LDA on PBEsol geometries gives randomly placed Pt atoms on Ni sites in NiSi (space group Pnma) (6.2 per 100 lattice sites, or 12% of the Ni sites) a g(EF), electronic density of states per atom at the Fermi level of 0.28 states/(eV atom).

PBEsol gives N migration by the interstitial mechanism in monoclinic HfO2 (space group P21/c) (path: the lowest for long-range travel within one plane, charge +3) (remark: not checked against measurements) a diffusion barrier of 1.71 eV, a ΔVm (> 0 if the migration barrier rises under compression) of 5.4 Å³, a dE_m/dε for in-plane biaxial strain, (001) plane (ε > 0 in tension) of -79 meV/% and a strain sensitivity of the diffusion (migration) barrier, ∂Em/∂ε, uniaxial stress along [100], tension positive of -14 meV/%.

DD-PBE0 on HSE06 geometries gives the phosphorus self-interstitial (Pᵢ) in GaP (charge 0, spin 1/2, about Cs symmetry, nucleus: P with 1 P at 2.10 Å and 1 Ga at 2.24 Å, part of the defect and with the most spin) (remark: the isotropic part lacks core polarization) a ³¹P Fermi contact hyperfine constant of 45.1 MHz and a b(³¹P) (A∥ = a + 2b) of 185 MHz.

r2SCAN ΔSCF gives aluminum incorporated on the zinc sublattice (Al(Zn)) in ZnO (charge +1, atom: Zn with 4 O at 1.95 to 2.05 Å, 3.2 Å from the defect) (remark: such values missed their lab check, which had only other elements) a Zn 2p binding energy shift with respect to the pristine bulk of 0.59 eV, an initial-state contribution to the Zn 2p core-level shift relative to the perfect crystal of 0.56 eV and a screening contribution to the Zn 2p binding-energy shift with respect to the pristine crystal of 0.03 eV.

r²SCAN gives vacancy-assisted tin migration in tetragonal WSi₂ (space group I4/mmm) (substituting for Si, as a complex with a vacant Si site) (remark: not checked against measurements; activation energies built on it missed their lab check) a migration barrier within the (001) plane of 0.91 eV, an upper bound on the barrier to 3D long-range migration, Em of 1.82 eV and a highest transition-state energy among the impurity hops, referenced to the ground-state impurity–vacancy complex of 0.63 eV.

scalar-relativistic LDA predicts that an isolated pair of neutral Be and Mn atoms (lowest electronic state found, relative to the separate atoms) (remark: not checked against measurements) has a V(r = 0.1 Å) of 7323.5 eV, a V(r = 0.125 Å) of 5138.1 eV, a V(r = 0.15 Å) of 3782.3 eV, a V(r = 0.2 Å) of 2217.2 eV, a V(r = 0.25 Å) of 1380.2 eV and a V(r = 0.3 Å) of 900.0 eV.

DLPNO-CCSD(T)/CBS//B3LYP-D4 plus ωB97M-V/SMD solvation predicts that the wet-etch reaction in which HF in water breaks the Si-Si bond of silicon modeled as a SiH(SiH₃)(OH)-SiH₃ cluster (3 added explicit waters, c(etchant) = 1 mol/L, along the associative path) (remark: this method missed its lab check; the change with temperature is unreliable) has a log10 of the Eyring rate constant per bond (s⁻¹) at 80 °C and 1 M etchant of -2.9.

HISS gives oxygen vacancy in amorphous In–Ga–O (In:Ga = 3:1) (mean over samples, Fermi level at the conduction band minimum, against ½O₂) (remark: a learned potential made the glass; not checked against measurements) a formation plus migration energy for long-range diffusion, from the lowest-energy site, charge state +2 of 3.82 eV.

ωB97M(2) with measured sublimation enthalpies and rev-vdW-DF2's formation energy of the solid predicts that the reaction Ru(acac)2(CO)2(g) + SiH4(g) → RuSi(s) + 2 CH3CHO(g) + 2 C2H4(g) + 4 CO(g) + H2(g) (acac: acetylacetonate) (remark: the same calculation in ωB97M-V missed its lab check) has a ΔrH(298 K) of 3.40 eV.

RPBE//rev-vdW-DF2 gives the reaction C6H6* → cyclo[CCHCHCHCHCH]* + H* on Si-terminated hexagonal MoSi2(10-11) an Ea,app (from the gas-phase reactant) of 1.27 eV.

LDA predicts that a parallel bilayer of WS2 in AbA AbA stacking (at -4% biaxial strain, sites lettered from the bottom, anions in capitals) (remark: not checked against measurements) has a total energy relative to the AbA BcB configuration of 53.61 meV per unit cell and an interlayer distance between facing atomic planes of 3.680 angstrom.

transition-state theory on HSE06-D3(BJ)//r2SCAN+rVV10 gives the reaction O-H* + Ru(EtCp)2 → O-Ru(EtCp)* + EtCpH (Ru(EtCp)2 = bis(ethylcyclopentadienyl)ruthenium) at a full inhibitor layer of 2,2,6,6-tetramethyl-3,5-heptanedione (enol) (bound by Hthd + OH* → C11H19O2* + H2O; 1.4 per nm²) on a-SiO₂ (4.1 OH/nm²) (10 Pa gas pressure, 1.45 nm² cell) (remark: not checked against measurements; one patch of a glass that a learned potential made; the reference layer relaxed to a lower form; the slab has a lower form; with estimated vibrations) a log10 of the net rate per site in s⁻¹ at 150 °C, ignoring competing reactions of -37.1, a log10 of the net rate per site in s⁻¹ at 250 °C, ignoring competing reactions of -29.8 and a log10 of the net rate per site in s⁻¹ at 350 °C, ignoring competing reactions of -25.2.

RPBE//r2SCAN+rVV10 predicts that the reaction Al(NMe2)* + F* + HNMe2(g) → Al(NMe2)2* + HF(g) at a top Al atom (originally bonded to 3 O and 3 F) on fluorinated alpha-Al₂O₃(0001), 15.3 F/nm² (1.37 nm² slab cell) (remark: not checked against measurements; a state may be metastable) has a ΔE_uptake of the ligand of 1.95 eV.

r²SCAN predicts that substitutional F on the O site in amorphous In-Ga-O (In:Ga = 1:5) (at an O site with original Ga–O bond lengths of 1.85, 1.85 and 1.89 Å, EF at the CBM, referenced to ½F₂ and ½O₂) (remark: a learned potential made the glass; not checked against measurements; one site in one model; the ion has left its site, so it's more like an interstitial near a neutral vacancy) has an E^f (q = -1) of 0.90 eV.

r2SCAN ΔSCF on r2SCAN+rVV10 geometries predicts that a Si atom (bonded to N and 3 C) of gaseous (dimethylamino)trimethylsilane (SiMe3(NMe2)) (isolated-molecule calculation) has a Si 2p3/2 BE (vs. E_vac, one-point calibration to experiment) of 105.85 eV, a Si 2p3/2 chemical shift referenced to the silicon atom bonded to 4 H in the free SiH₄ molecule of -1.25 eV, a Si 2p3/2 binding-energy shift excluding final-state relaxation, relative to Si coordinated to 4 H in gaseous SiH₄ of -0.62 eV and a final-state contribution to the Si 2p3/2 core-level shift relative to Si bonded to 4 H in gas-phase SiH₄ of -0.63 eV.

r²SCAN gives a Ga atom (bonded to 4 O; 3.79 Å from the defect) at interstitial H (charge -1; as a hydroxyl; nearest metals In at 2.5 Å, Zn at 2.6 Å, Ga at 2.6 Å, In at 2.6 Å and In at 3.0 Å) in a-In–Ga–Zn–O with cation ratio In:Ga:Zn = 2:1:1 (remark: not checked against measurements; a learned potential made the glass; it may ionize in a larger cell; metals trap two of the electrons, and in HSE06 such forms are almost never as stable as charge +1; includes a lasting rearrangement of the glass; without the cell's charged background, about 0.2 eV higher per unit of positive charge; with the core hole its sign may differ) a ΔEB(Ga 1s, initial state) with respect to the pristine-film Ga average of 0.01 eV and a change in the atom's initial-state Ga 1s binding energy on introducing the defect of -0.31 eV.

ωB97M-V/SMD//B3LYP-D4 predicts that the third intermediate in the aqueous cleavage of the Zr-O bond of Zr(OH)3-OSi(OH)3 (a cluster model of a silicate of Zr) by HF2⁻ (3 further explicit waters, etchant at 1 mol/L, a path on which the metal first binds the new group; at this point: with the bond whole and a new group other than water on the metal) has a Wiberg bond order between the central Zr and the leaving O of 0.27, a central Zr atomic charge (IAO) of 1.75 e and an IAO atomic charge on the departing O atom of -0.87 e.

r2SCAN+rVV10 predicts that MoCl₅ on clean Ru(0001) (intact molecule, surface coverage 0.99 nm^-2) has a surface deformation energy of 0.29 eV, an E(adsorbate in adsorbed geometry) − E(relaxed free adsorbate) of 2.45 eV, an interaction energy of adsorbate and substrate frozen in their adsorbed geometries of -8.69 eV, a dispersion component of the adsorption energy from the nonlocal correlation functional of -0.96 eV, a ΔZPE of adsorption of 0.02 eV and a maximum harmonic frequency of the adsorbate of 353 cm^-1.

a collision-limit estimate on ωB97M(2)//PBE0-D3(BJ) predicts that the gas-phase reaction GaMe2 → GaMe + Me (remark: not checked against measurements) has a log10 of an upper bound on the high-pressure rate constant in s⁻¹ at 200 °C of 1.1, a log10 of an upper bound on the high-pressure rate constant in s⁻¹ at 300 °C of 3.8 and a log10 of an upper bound on the high-pressure rate constant in s⁻¹ at 400 °C of 5.8.

r2SCAN+rVV10 predicts that the reaction Si2H6(g) → Si2H5* + H* (dissociative adsorption) at the two atoms of one dimer (bare Si and bare Si) on clean Si(001)-2×1, with one Ge atom just under the site (2.36 nm² cell) has a R(Si-Si) in the transition-state geometry, new bond of 2.93 angstrom, a d(H–Si) at the TS (bond formed) of 1.63 angstrom, a transition-state interatomic distance of the Si–H bond broken in the reaction of 1.69 angstrom and a νi(TS), lower bound of 138 cm^-1.

LDA on r2SCAN geometries gives the γ-line for a rigid shift of 1/3[11̄00] on the (0001) plane of hexagonal Hf (space group P6₃/mmc) (2% biaxial compressive strain in the plane) (remark: not checked against measurements) an unstable stacking energy, atoms relaxed only perpendicular to the fault plane of 374 mJ/m² and a generalised stacking fault energy at complete slip, with relaxation restricted to the normal direction of 317 mJ/m².

rev-vdW-DF2//r2SCAN+rVV10 gives hydroxylated rutile SnO2(110), with 4.7 terminal OH and 4.7 bridging OH per nm², after replacing 0.8 OH per nm² by F (1.29 nm² slab cell) (remark: sensitive to the slab's thickness) a change in vacuum level on surface modification, aligned to the potential in the slab interior of 0.16 eV.

ωB97M(2)//PBE0-D3(BJ) gives the gas-phase reaction InH2(iBu) → InH + isobutane (remark: not checked against measurements) an enthalpy of activation, ΔH‡, at T = 298 K for one step of 219.0 kJ mol⁻¹.

rev-vdW-DF2 gives NCCN adsorbed on Mo(110) a minimum adsorbate–surface N–Mo distance of 2.10 angstrom, a minimum adsorbate–surface C–Mo distance of 2.21 angstrom, a nitrogen–carbon bond length in the adsorbate of 1.35 angstrom and a C-C bond length of the adsorbed species of 1.46 angstrom.

r2SCAN with HSE06 band edges predicts that hydrogen at an interstitial site (Hᵢ) in sinoite (Si₂ON₂) (remark: a lower state may be missing) has a zero-phonon line energy E_ZPL for capture of a hole by the defect with charge -1 of 3.34 eV, a dFC (hole capture, initial charge state -1) of 2.02 eV, an average phonon energy ⟨ħω⟩ for hole trapping at a defect of charge -1 of 57 meV, a lower limit on the Huang–Rhys factor for hole capture by a center of charge -1 of 35.3, a crossing-point barrier for nonradiative multiphonon hole capture by the center in charge state -1 of 0.21 eV and an emission FWHM at room temperature for hole capture in charge state -1 of 0.90 eV.

scalar-relativistic ωB97M-V gives the Ti + Sr system (two neutral atoms in free space) (lowest potential curve found, separated-atom asymptote set to zero) (remark: not checked against measurements) a V(r = 2 Å) of 3.205 eV, a V(r = 2.2 Å) of 1.869 eV, a V(r = 2.4 Å) of 1.227 eV and a V(r = 2.6 Å) of 0.951 eV.

r2SCAN+rVV10//rev-vdW-DF2 predicts that scission of SiClF₃* into SiClF₂* and F* on the (100) face of the δ phase of Ni₂Si terminated by Ni (axes b < a < c) (remark: not checked against measurements) has a reaction energy with each species adsorbed separately of -0.33 eV.

scalar-relativistic r2SCAN predicts that an isolated pair of neutral N and Y atoms (lowest electronic state found, spin-unrestricted) has a twice the total spin projection (2S_z) at 1 Å of 0.00, a twice the total spin projection (2S_z) at 1.1 Å of 0.00, a twice the total spin projection (2S_z) at 1.2 Å of 0.00, a twice the total spin projection (2S_z) at 1.3 Å of 0.00, a twice the total spin projection (2S_z) at 1.4 Å of 0.00 and a twice the total spin projection (2S_z) at 1.5 Å of 0.00.

PBEsol on HSE06 geometries gives interstitial H (charge -1; 4.5 Å into the Si from the interface; nearest its centre are H at 0.0 Å, Si at 1.7 Å and Si at 2.5 Å) in a stack of (110)Si/SiO₂ structure (remark: atoms' shifts narrowly missed their lab check; one small model of the interface) a defect-induced Si 2p core-level binding-energy shift without final-state effects, for an individual atom 3.0 Å from the defect centre of -0.28 eV, a defect-induced Si 2p core-level binding-energy shift without final-state effects, for an individual atom 4.2 Å from the defect centre of -0.56 eV and a change in Si 2p binding energy on introducing the defect (initial-state model, 5-atom average at 4.4 Å from the defect centre) of -0.28 eV.

PBE0-D3(BJ)//ωB97X-D3(BJ) gives the gas-phase dissociative ionization e⁻ + Ti(NMe2)2(OH)2 → Ti(NMe2)(OH)2 + NMe2⁺ + 2 e⁻ (remark: not checked against measurements; a ground state's spin is unsure; the ion is taken intact, though it has a lower isomer) a thermochemical onset at 0 K of 11.65 eV.

DD-RSH-CAM predicts that La on Ti's site in rutile TiO2 (space group P42/mnm) (remark: this method missed its lab check) has a maximum stable charge state, q_max of 1 e and a lowest charge state that is stable of -1 e.

CCSD(T)//PBE0-D3(BJ) gives the gas-phase reaction SnH3(OMe) → SnH4 + HCHO (remark: not checked against measurements) a reaction enthalpy ΔHr at T = 298 K of 95.2 kJ mol⁻¹.